Computed values

LAK on r²SCAN geometries gives an O atom (bonded to 3 In and 1 Zn at 2.13 to 2.22 Å) in amorphous In-Ga-Zn-O (In:Ga:Zn = 3:1:2) (defect-free, quenched sample 7) (remark: such values missed their lab check; a learned potential made the glass) a ¹⁷O quadrupolar coupling constant C_Q of 3.89 MHz.